Compound	Space group	Theory	Average volume per atom [Å³ per atom]
Cu₃Ta	Fm-3m, no. 225	DFT-r2SCAN	13.0
Ta₂N	P-31m, no. 162	DFT-r2SCAN	13.3